Calculated properties

r2SCAN predicts that TiPtPb (F-43m) has a longitudinal wave velocity of the polycrystalline aggregate of 4.071 km/s, a polycrystalline transverse sound velocity of 1.983 km/s and a Debye temperature ΘD from the average sound velocity of 241.2 K.
MACE-MPA-0 (machine-learned potential) gives Ti3V3MoCo (R-3) a cell volume per atom of 14.2 Å³/atom.